MgZr9In2 in P4/mmm, V_In^{×} center, 24-site supercell, all Δμ = 0 relative to the elemental phases by PET-OMat-S (machine-learned potential) → formation energy E_f 3.28 eV
Hf4RhCu in P4/mmm, V_Cu^{×} center, 24-site supercell, all Δμ = 0 relative to the elemental phases by DFT (PBEsol) → formation energy E_f 1.41 eV